Q: What does LDA give for Hf-substituted wurtzite Al$_{0.67}$Sc$_{0.33}$N (cation-site fraction 6.25%) with compensating cation vacancies (cation-site fraction 2.08%) (zero stress, one Al$_{28}$Sc$_{16}$Hf$_{3}$N$_{48}$ special quasirandom structure (SQS)) (remark: the same calculation in r2SCAN+rVV10 missed its lab check)?
A: The optical permittivity perpendicular to c is 5.59 and the optical permittivity along c is 5.97.

Q: What does GGA-PBEsol give for wz-GaN:Li,Si with 2.08% Li and 4.17% Si as percentages of all cation sites (zero stress, one Ga$_{45}$Si$_{2}$LiN$_{48}$ special quasirandom structure (SQS)) (remark: the same calculation in r2SCAN+rVV10 missed its lab check)?
A: The optical permittivity perpendicular to c is 5.78 and the optical permittivity along c is 5.97.

Task: estimate the r²SCAN result for wurtzite AlN with Be on 8.33% of the cation sites and O on 8.33% of the anion sites (stress-free, one quasi-random Al44Be4N44O4 cell) (remark: the same calculation in r2SCAN+rVV10 missed its lab check).
Answer: optical permittivity perpendicular to c 4.06 and optical permittivity along c 4.24

Q: What does GGA-PBEsol give for wz-AlN:Zn,Si with 8.33% Zn and 8.33% Si as percentages of all cation sites (film orientation (0001), +2% biaxial strain, Al$_{40}$Zn$_{4}$Si$_{4}$N$_{48}$ simulation cell, one quasi-random structure) (remark: the same calculation in r2SCAN+rVV10 missed its lab check)?
A: The optical permittivity perpendicular to c is 4.77 and the optical permittivity along c is 4.98.

Task: estimate the r²SCAN+rVV10 result for Hf-substituted wurtzite ZnO (cation-site fraction 4.17%) with compensating cation vacancies (cation-site fraction 4.17%) (zero stress, one Zn$_{44}$Hf$_{2}$O$_{48}$ special quasirandom structure (SQS)) (remark: this method missed its lab check).
Answer: optical permittivity perpendicular to c 4.27 and optical permittivity along c 4.34

Q: What does r²SCAN+rVV10 give for wurtzite GaN with Sc on 41.7% of the cation sites ((0001) film at -1% biaxial strain, one quasi-random Ga28Sc20N48 cell) (remark: this method missed its lab check)?
A: The optical permittivity perpendicular to c is 5.79 and the optical permittivity along c is 5.98.

Q: What does GGA-PBEsol give for wurtzite Al$_{0.67}$Sc$_{0.33}$N doped with 8.33% La on the cation sites (zero stress, one Al$_{28}$Sc$_{16}$La$_{4}$N$_{48}$ special quasirandom structure (SQS)) (remark: the same calculation in r2SCAN+rVV10 missed its lab check)?
A: The optical permittivity perpendicular to c is 5.98 and the optical permittivity along c is 6.15.

Q: What does LDA give for wurtzite GaN with Mg on 8.33% of the cation sites and Hf on 8.33% of the cation sites (stress-free, one quasi-random Ga40Mg4Hf4N48 cell) (remark: the same calculation in r2SCAN+rVV10 missed its lab check)?
A: The optical permittivity perpendicular to c is 5.84 and the optical permittivity along c is 6.05.

Q: What does GGA-PBEsol give for wurtzite AlN with Mg on 16.7% of the cation sites and Ta on 8.33% of the cation sites ((0001) film at -2% biaxial strain, one quasi-random Al36Mg8Ta4N48 cell) (remark: the same calculation in r2SCAN+rVV10 missed its lab check)?
A: The optical permittivity perpendicular to c is 4.96 and the optical permittivity along c is 5.27.

Task: estimate the GGA-PBEsol result for wurtzite AlN with Mg on 16.7% of the cation sites and V on 8.33% of the cation sites (stress-free, one quasi-random Al36Mg8V4N48 cell) (remark: the same calculation in r2SCAN+rVV10 missed its lab check).
Answer: optical permittivity perpendicular to c 5.37 and optical permittivity along c 5.71

Task: estimate the r²SCAN result for wurtzite ZnO with Be on 25% of the cation sites ((0001) film at -1% biaxial strain, one quasi-random Zn36Be12O48 cell) (remark: the same calculation in r2SCAN+rVV10 missed its lab check).
Answer: optical permittivity perpendicular to c 3.83 and optical permittivity along c 3.94

Task: estimate the r²SCAN result for wz-GaN:Mg,Ta with 33.3% Mg and 16.7% Ta as percentages of all cation sites (zero stress, one Ga$_{24}$Mg$_{16}$Ta$_{8}$N$_{48}$ special quasirandom structure (SQS)) (remark: the same calculation in r2SCAN+rVV10 missed its lab check).
Answer: optical permittivity perpendicular to c 5.50 and optical permittivity along c 5.78

Task: estimate the r²SCAN+rVV10 result for wurtzite Al$_{0.67}$Sc$_{0.33}$N carrying Hf on the cation sublattice at 4.17% site occupancy and C on the anion sublattice at 4.17% site occupancy (zero stress, one Al$_{30}$Sc$_{16}$Hf$_{2}$C$_{2}$N$_{46}$ special quasirandom structure (SQS)) (remark: this method missed its lab check).
Answer: optical permittivity perpendicular to c 5.23 and optical permittivity along c 5.58

Q: What does LDA give for wurtzite GaN doped with 33.3% La on the cation sites (film orientation (0001), +1% biaxial strain, Ga$_{32}$La$_{16}$N$_{48}$ simulation cell, one quasi-random structure) (remark: the same calculation in r2SCAN+rVV10 missed its lab check)?
A: The optical permittivity perpendicular to c is 7.54 and the optical permittivity along c is 7.44.

Q: What does GGA-PBEsol give for wz-GaN:Zn,Hf with 16.7% Zn and 16.7% Hf as percentages of all cation sites (film orientation (0001), +2% biaxial strain, Ga$_{32}$Zn$_{8}$Hf$_{8}$N$_{48}$ simulation cell, one quasi-random structure) (remark: the same calculation in r2SCAN+rVV10 missed its lab check)?
A: The optical permittivity perpendicular to c is 6.60 and the optical permittivity along c is 6.81.

Q: What does HSE06 give for wz-AlN:In,La with 8.33% In and 8.33% La as percentages of all cation sites (zero stress, one Al$_{40}$In$_{4}$La$_{4}$N$_{48}$ special quasirandom structure (SQS)) (remark: the same calculation in r2SCAN+rVV10 missed its lab check)?
A: The optical permittivity perpendicular to c is 4.72 and the optical permittivity along c is 4.84.

Task: estimate the LDA result for wz-AlN:Mg,Sn with 25% Mg and 25% Sn as percentages of all cation sites (zero stress, one Al$_{24}$Mg$_{12}$Sn$_{12}$N$_{48}$ special quasirandom structure (SQS)) (remark: the same calculation in r2SCAN+rVV10 missed its lab check).
Answer: optical permittivity perpendicular to c 5.40 and optical permittivity along c 5.69

Task: estimate the r²SCAN result for wz-GaN:Sr,Sn with 4.17% Sr and 4.17% Sn as percentages of all cation sites (zero stress, one Ga$_{44}$Sr$_{2}$Sn$_{2}$N$_{48}$ special quasirandom structure (SQS)) (remark: the same calculation in r2SCAN+rVV10 missed its lab check).
Answer: optical permittivity perpendicular to c 5.60 and optical permittivity along c 5.75

Q: What does HSE06 give for wurtzite GaN with Ca on 33.3% of the cation sites and Ta on 16.7% of the cation sites (stress-free, one quasi-random Ga24Ca16Ta8N48 cell) (remark: the same calculation in r2SCAN+rVV10 missed its lab check)?
A: The optical permittivity perpendicular to c is 5.30 and the optical permittivity along c is 5.29.

Q: What does HSE06 give for Hf-substituted wurtzite Al$_{0.75}$Sc$_{0.25}$N (cation-site fraction 6.25%) with compensating cation vacancies (cation-site fraction 2.08%) (zero stress, one Al$_{32}$Sc$_{12}$Hf$_{3}$N$_{48}$ special quasirandom structure (SQS)) (remark: the same calculation in r2SCAN+rVV10 missed its lab check)?
A: The optical permittivity perpendicular to c is 4.76 and the optical permittivity along c is 5.02.

Task: estimate the GGA-PBEsol result for wz-GaN:Ca,Si with 16.7% Ca and 16.7% Si as percentages of all cation sites (zero stress, one Ga$_{32}$Ca$_{8}$Si$_{8}$N$_{48}$ special quasirandom structure (SQS)) (remark: the same calculation in r2SCAN+rVV10 missed its lab check).
Answer: optical permittivity perpendicular to c 5.82 and optical permittivity along c 5.93

Task: estimate the LDA result for wz-AlN:Sr,Ge with 12.5% Sr and 12.5% Ge as percentages of all cation sites (zero stress, one Al$_{36}$Sr$_{6}$Ge$_{6}$N$_{48}$ special quasirandom structure (SQS)) (remark: the same calculation in r2SCAN+rVV10 missed its lab check).
Answer: optical permittivity perpendicular to c 5.12 and optical permittivity along c 5.21

Task: estimate the LDA result for wurtzite AlN doped with 16.7% Sc on the cation sites (film orientation (0001), +1% biaxial strain, Al$_{40}$Sc$_{8}$N$_{48}$ simulation cell, one quasi-random structure) (remark: the same calculation in r2SCAN+rVV10 missed its lab check).
Answer: optical permittivity perpendicular to c 4.93 and optical permittivity along c 5.19

Task: estimate the GGA-PBEsol result for wurtzite AlN doped with 33.3% Sb on the cation sites (zero stress, one Al$_{32}$Sb$_{16}$N$_{48}$ special quasirandom structure (SQS)) (remark: the same calculation in r2SCAN+rVV10 missed its lab check; the gap is narrow, which makes responses unsure).
Answer: optical permittivity perpendicular to c 11.64 and optical permittivity along c 9.99